First-principles data

When the Sn2GeSi(10-10) surface [P-3m1] (11.0 Å film, hydrogen-capped) is calculated with MACE-MPA-0 (machine-learned potential), the surface formation energy with respect to the bulk and H2 molecules is 0.088 J m-2.
We ran DFT (PBEsol) on the SiSn(100) surface [Pmna] (8.3 Å film, hydrogen-capped) and found that its surface formation energy with respect to the bulk and H2 molecules is 0.202 J m-2.
We ran MS-B86bl on the GeSi4(101) surface [I4_1/amd] (11.5 Å film, hydrogen-capped) (remark: doubtful: it includes the strain energy of another functional's geometry) and found that its surface formation energy with respect to the bulk and H2 molecules is 0.127 J m-2.
When the GeSi3(001) surface [Pmmn] (21.9 Å film, hydrogen-capped) is calculated with PET-OMAD-S (machine-learned potential) (remark: doubtful: the cell's symmetry or starting geometry may have kept it from a lower structure), the surface formation energy with respect to the bulk and H2 molecules is 0.497 J m-2.
We ran DFT (LDA) on the (110) surface of tin germanide SnGe3 [Pmm2] (10.6 Å film, hydrogen-capped) (remark: doubtful: it includes the strain energy of another functional's geometry) and found that its surface formation energy with respect to the bulk and H2 molecules is 0.207 J m-2.
We ran vdW-DF2 on the 4H-Ge(10-11) surface (10.9 Å film, hydrogen-capped) (remark: doubtful: it includes the strain energy of another functional's geometry) and found that its surface formation energy with respect to the bulk and H2 molecules is 0.541 J m-2.
We ran DFT (PBEsol) on the (001) surface of tin germanide SnGe2 [C2/m] (8.2 Å film, hydrogen-capped) and found that its surface formation energy with respect to the bulk and H2 molecules is 0.344 J m-2.
When the Ge2Si5(001) surface [C2/m] (17.6 Å film, hydrogen-capped) is calculated with SevenNet-l3i5 (machine-learned potential), the surface formation energy with respect to the bulk and H2 molecules is 0.166 J m-2.
We ran rVV10 on the (001) surface of Si [C2/m] (12.5 Å film, hydrogen-capped) (remark: doubtful: it includes the strain energy of another functional's geometry) and found that its surface formation energy with respect to the bulk and H2 molecules is 0.226 J m-2.
We ran MACE-MPA-0 (machine-learned potential) on the (010) surface of SnGe4Si [Cm] (6.1 Å film, hydrogen-capped) and found that its surface formation energy with respect to the bulk and H2 molecules is 0.297 J m-2.
We ran DFT (r2SCAN) on the (10-10) surface of tin germanide SnGe [P6_3mc] (11.2 Å film, hydrogen-capped) and found that its surface formation energy with respect to the bulk and H2 molecules is 0.379 J m-2.
We ran r2SCAN+rVV10 on the (100) surface of Sn2Si5 [C2/m] (16.4 Å film, hydrogen-capped) and found that its surface formation energy with respect to the bulk and H2 molecules is 0.502 J m-2.
We ran vdW-DF2 on the (010) surface of tin germanide SnGe5 [P2_1/m] (6.2 Å film, hydrogen-capped) (remark: doubtful: it includes the strain energy of another functional's geometry) and found that its surface formation energy with respect to the bulk and H2 molecules is 0.448 J m-2.
We ran DFT (PBEsol) on the Si2GeSn(010) surface [Fmm2] (4.8 Å film, hydrogen-capped) and found that its surface formation energy with respect to the bulk and H2 molecules is 0.286 J m-2.
We ran WC on the (100) surface of Si3Ge2Sn [I-4m2] (4.0 Å film, hydrogen-capped) (remark: doubtful: it includes the strain energy of another functional's geometry) and found that its surface formation energy with respect to the bulk and H2 molecules is 0.170 J m-2.
We ran DFT (r2SCAN) on the SnSi2Ge3(100) surface [C2/m] (17.2 Å film, hydrogen-capped) and found that its surface formation energy with respect to the bulk and H2 molecules is 0.507 J m-2.
When the alpha-Sn(311) surface [Fd-3m] (5.9 Å film, hydrogen-capped) is calculated with SCAN+rVV10, the surface formation energy with respect to the bulk and H2 molecules is 0.716 J m-2.
When the GeSi2(100) surface [P2_1/m] (11.0 Å film, hydrogen-capped) is calculated with DFT (r2SCAN), the surface formation energy with respect to the bulk and H2 molecules is 0.642 J m-2.
When the GeSi5(001) surface [P2_1/m] (9.5 Å film, hydrogen-capped) is calculated with BEEF-vdW (remark: doubtful: it includes the strain energy of another functional's geometry), the surface formation energy with respect to the bulk and H2 molecules is 0.233 J m-2.
We ran MACE-MPA-0 (machine-learned potential) on the Ge5Si(100) surface [P2_1/m] (13.8 Å film, hydrogen-capped) and found that its surface formation energy with respect to the bulk and H2 molecules is 0.401 J m-2.
We ran rMS-RPBEl on the (010) surface of SiGe [Pnnm] (11.8 Å film, hydrogen-capped) (remark: doubtful: it includes the strain energy of another functional's geometry) and found that its surface formation energy with respect to the bulk and H2 molecules is 0.177 J m-2.
We ran DFT (PBEsol) on the (110) surface of Ge3Si [I-42d] (7.9 Å film, hydrogen-capped) and found that its surface formation energy with respect to the bulk and H2 molecules is 0.302 J m-2.
When the (101) surface of tin germanide SnGe4 [I4_1/a] (9.9 Å film, hydrogen-capped) is calculated with DFT (LDA) (remark: doubtful: it includes the strain energy of another functional's geometry), the surface formation energy with respect to the bulk and H2 molecules is 0.225 J m-2.
When the Sn2GeSi2(001) surface [C2/m] (11.5 Å film, hydrogen-capped) is calculated with DFT (LDA) (remark: doubtful: it includes the strain energy of another functional's geometry), the surface formation energy with respect to the bulk and H2 molecules is 0.390 J m-2.